Computed values

* Pr6P5 (C2/m, #12): r²SCAN+rVV10 volume 28 Å³/atom
* Rb2BaCl6 (P-1, #2): r²SCAN+rVV10 volume 31 Å³/atom
* ilmenite-type TiSnO3: r²SCAN+rVV10 volume 15 Å³/atom
* BeSiP2 (I-42d, #122), no spin: DFT (r2SCAN) volume 17 Å³/atom
* Fe4Ni5 (I4/mmm, #139): DFT (r2SCAN) volume 11 Å³/atom
* Ni15RhSi8O32 (P-1): r²SCAN+U volume 9 Å³/atom
* NaCo2Al9 (P6/mmm): DFT (r2SCAN) volume 17 Å³/atom
* Lu24Cu7WO48 (P1, #1): r²SCAN+U volume 12 Å³/atom
* La4AgTe3 (P2/c): DFT (r2SCAN) volume 34 Å³/atom
* YCu9Si2 (I4_1/amd, #141): DFT (r2SCAN) volume 13 Å³/atom
* cubic perovskite TlMgF3: DFT (r2SCAN) volume 14 Å³/atom
* Ca3SnF2 (Cmcm): hybrid DFT (HSE06) volume 23 Å³/atom